First-principles data

Formula  Case  Functional  Remark  Ru 3d5/2 binding energy shift relative to the substrate peak [eV]
pristine RuAl(110)  surface Ru atom (bonded to 6 Al and 4 Ru, and to In of the adsorbate; level with the adsorbate-free surface's top heavy atom; one of 2 alike) beside reacted InMe3 (split into CH3In (on Al and Ru) and 2 × CH3 (on Al and Ru)), at a coverage of 1.00/nm²  PBEsol ΔSCF on r2SCAN+rVV10 geometries  its lab check passed, but had no case like this; other products may be lower  -0.02